First-principles data

Compound, Space group, Method, Remark, Result
HfZr₃Pd₂, #99, r2SCAN+SOC, -, formation energy -0.51 eV/atom
SrCaAuSb, #216, DFT (r2SCAN), without LO-TO splitting, highest zone-center phonon 149 cm-1
Ca₂MnO₃, #164, r2SCAN+rVV10, -, formation energy -2.81 eV/atom
BaPt₄In, #216, hybrid DFT (HSE06), -, volume 19.6 Å³/atom